Calculated properties

Compound  Space group  Case  Method  Remark  Result
gas-phase dissociative electron attachment e⁻ + TaMe2 → TaMe + CH3⁻  -  -  r2SCAN-D4//ωB97X-D3(BJ)  not checked against measurements  thermodynamic threshold (T = 0 K) 3.36 eV
gas-phase dissociative ionization e⁻ + tBuF → CH3CF(CH2)CH3 + H⁺ + 2 e⁻  -  parent molecule: tert-butyl fluoride  PBE0-D3(BJ)//ωB97X-D3(BJ)  -  thermodynamic threshold (T = 0 K) 17.87 eV
gas-phase dissociative electron attachment e⁻ + Mo(iPrCp)2H → Mo(iPrCp)H⁻ + iPrCp  -  -  r2SCAN-D4//ωB97X-D3(BJ)  not checked against measurements; a ground state's spin is unsure  thermodynamic threshold (T = 0 K) 3.83 eV
wurtzite AlN  P63mc  interstitial H, charge +1, C3v symmetry, atom: the defect's H, with 1 N as neighbours  r2SCAN  -  on-site IFC along the stiffest principal axis (rest of the lattice fixed) 44.5 eV/Å²; on-site force constant along the intermediate principal axis (all other atoms fixed) 1.01 eV/Å²; self-force constant along the softest principal axis with the rest of the lattice frozen 1.00 eV/Å²; harmonic zero-point energy difference (H minus D) 78 meV
4H-SiC  -  complex formed by a missing C atom and O incorporated on the C sublattice, 4H polytype, charge +1, spin 1/2, on the hexagonal site of C and the quasi-cubic site of C, about Cs symmetry, nucleus: C with 4 Si at 1.87 to 2.03 Å, 3.42 Å from the atom with the most spin, mean of 2 alike  PBEsol on HSE06 geometries  -  isotropic ¹³C hyperfine coupling constant 31.2 MHz; dipolar ¹³C hyperfine coupling constant T (A∥ = a_iso + 2T) 5.00 MHz; atomic spin population (Voronoi partitioning) 0.052 electrons
a-InGaZnO4 (low density, 5.24 g/cc)  -  H atom (neighbours In at 1.85 Å (which has 4 O), In at 2.12 Å (5 O); nearest O at 2.62 and 2.64 Å) at interstitial H (charge -1; as H on metal; nearest metals In at 1.9 Å, In at 2.1 Å, Ga at 3.1 Å, Zn at 3.3 Å and Zn at 3.5 Å)  r2SCAN  such values missed their lab check, which had only other elements; a learned potential made the glass; usually not the lowest form at this charge  ²H quadrupole coupling C_Q (eQV_zz/h) 0.056 MHz; asymmetry parameter of the nuclear quadrupole interaction 0.06
ruthenium boride Ru2B3  P6_3/mmc  monocrystalline with (10-10) top facet, current flow in the plane of that facet and normal to [-12-10], zero surface specularity  r2SCAN + a Boltzmann size-effect model  not checked against measurements; its bulk resistivity comes from a calculation that missed its lab check  square-wire resistivity at 295 K and 5 nm linewidth 21.1 μΩ·cm; square-wire resistivity at 295 K and 10 nm linewidth 15.2 μΩ·cm; square-wire resistivity at 295 K and 20 nm linewidth 11.9 μΩ·cm
Mg-doped rocksalt GaN with 6.25% cation substitution and charge-compensating vacancies on 2.08% of the nitrogen sites  -  σ = 0, single SQS configuration, Ga45Mg3N47  r2SCAN+rVV10  -  cell volume normalised by the number of cation sites 18.80 Å3